Calculated properties

Q: What does DFT (r2SCAN) give for AlZnAsSe (R3m)?
A: The shear modulus is 38 GPa and the modulus of elasticity is 96 GPa.

Q: What does DFT (r2SCAN) give for Ru<sub>2</sub>NbTi (Fm-3m)?
A: The density is 9.42 g/cc, the signed distance to the hull of all other phases (positive above) is 43 meV per atom, the E<sub>coh</sub> per atom is 6.46 eV atom⁻¹ and the density of states at the Fermi level is 0.84 per eV per atom.

Task: estimate the DFT (r2SCAN) result for Bi<sub>4</sub>Al<sub>3</sub>In (I-42m).
Answer: ΔE<sub>f</sub> -0.02 eV atom⁻¹

Q: What does vdW-DF3-opt2 give for LiNd2Te8Se2 (P-4m2)?
A: The density is 6.41 g/cc, the signed distance to the hull of all other phases (positive above) is 46 meV per atom and the density of states at the Fermi level is 0.33 per eV per atom.

Q: What does r²SCAN+U give for β′-lithium nickel phosphate?
A: The ΔE<sub>f</sub> is -2.26 eV atom⁻¹.

Task: estimate the r²SCAN+rVV10 with the gap of HSE06, with independent particles result for AlIn<sub>3</sub>Na<sub>4</sub>Te<sub>8</sub> (P-42m).
Answer: extinction coefficient k of the film at 248 nm 2.06 and index of refraction of the film at 248 nm 2.79

Q: What does r²SCAN+rVV10 give for Sc3Te4 (R3m)?
A: The bulk modulus B is 34 GPa.

Q: What does DFT (r2SCAN) give for Cu<sub>21</sub>OTe<sub>16</sub> (Pm)?
A: The second-largest principal plasma energy ħω_p as a fraction of the largest is 0.92, the solar absorptance of a flat surface is 53 %, the visible light transmission (VLT) at 10 nm film thickness is 65 %, the −ε′/ε″ (633 nm) is 0.00, the reflectance (633 nm) is 24 % and the reflectance difference between polarizations at 633 nm is 12 points.